| compound | space group | case | functional | remark | result |
|---|---|---|---|---|---|
| amorphous multicomponent oxide with In, Ga and Zn cations in a mole ratio of 10:1:1 | - | In atom (with a share of the trapped electrons; neighbours O at 2.07, 2.09 and 2.20 Å; nearest metal In at 2.86 Å; 1.93 Å from the defect) at an O vacancy (charge 0; the missing O was bonded to 4 In; nearest metals In at 1.5 Å, In at 1.9 Å, In at 2.4 Å, In at 2.6 Å and In at 3.7 Å) | HSE06 ΔSCF on r2SCAN geometries | not checked against measurements; a learned potential made the glass; includes a lasting rearrangement of the glass | core-level In 3d binding-energy shift (relative to its element's mean in the defect-free film) -0.09 eV |
| WS2 monolayer | - | etch step O3(g) → O (on 1 S) + O2 (near the surface, with no covalent bond to it) (O3 breaking its O-O bond), 1.39 nm² slab cell | r2SCAN+rVV10 | not checked against measurements; a spin crossing wasn't calculated | activation barrier (from the adsorbed state) 0.68 eV; transition-state energy (relative to the separated reactants) 0.41 eV; overall barrier (largest rise from any state to a later one) 0.68 eV |
| m-Hf0.5Zr0.5O2 (111) slab in vacuum (P21/c, 6 cation layers) | - | Hf and Zr in alternate planes, bare, doped with 1 La for Hf and 1 interstitial H per 49 Å² cell, dopants in the second cation layer | PBEsol on r2SCAN+rVV10 geometries | the same calculation in r2SCAN+rVV10 missed its lab check | segregation energy from the film's middle (negative if favorable) -0.891 eV per La |
| cubic AsB | F-43m, #216 | Ni atom occupying a B lattice site, in the q = +1 charge state | PBEsol (partly with r2SCAN force constants) + T-matrix | not checked against measurements; rough, as its electronic state depends on the k-points; the force constants are rough; sensitive to a small gap between the defect's levels | lowest resonant phonon-scattering frequency (sharp or broad, from the scattering phase shifts) 2.6 THz |
| the aqueous conversion of [Ce(SO4)(OH)(H2O)7]⁺ (tricapped trigonal prismatic, singlet, ligand bound by 1 sulfuryl O) to [Ce(SO4)(OH)(H2O)5]⁺ (square antiprismatic, singlet, ligand bound by 2 sulfuryl O) | - | balanced by liquid water; ligand, in any protonation state: sulfate | LC-ωPBE-D3(BJ)/SMD//B3LYP-D4 with no outer waters | not checked against measurements | standard Gibbs energy change at 25 °C -27.9 kJ/mol |
| 4H-CSi | - | interstitial Pt atom, 4H polytype, charge +1, spin 1/2, about C1 symmetry, nucleus: C with 4 Si at 1.80 to 1.90 Å, 2.84 Å from the atom with the most spin | DD-PBE0 on HSE06 geometries | - | isotropic ¹³C hyperfine coupling a 20.7 MHz; axial ¹³C hyperfine coupling b (A∥ = a + 2b) 5.08 MHz; net spin on the atom (in its Voronoi cell) 0.045 electrons |
| non-crystalline Ga-Zn oxide of metal composition Ga:Zn = 1:1 | - | Zn atom (with a share of the trapped electrons; neighbours O at 1.94 and 1.99 Å; nearest metal Zn at 2.38 Å; 1.77 Å from the defect) at an O vacancy (charge 0; the missing O was bonded to 4 Zn; nearest metals Zn at 1.8 Å, Zn at 1.8 Å, Zn at 1.9 Å, Zn at 3.0 Å and Ga at 3.3 Å) | HSE06 on r2SCAN geometries | such values missed their lab check; a learned potential made the glass | quadrupole coupling C_Q of ⁶⁷Zn 43.5 MHz; field-gradient asymmetry η 0.63 |
| AlH2Br* → AlHBr* + H* over the clean Al-terminated D023-ZrAl3(110) surface | - | - | RPBE//rev-vdW-DF2 | - | activation barrier from the adsorbed reactant 0.34 eV; energy of the transition state relative to the gas-phase reactant -1.38 eV |